Calculated properties

We ran PET-OMat-S (machine-learned potential) on a neutral niobium vacancy (V_Nb) in 1T-niobium disulfide (P-3m1, trigonal) (biaxially strained by +1% in the (0001) plane, supercell of 27 atoms, niobium-rich) (remark: doubtful: it includes the strain energy of another functional's geometry) and found that its formation energy is 4.15 eV.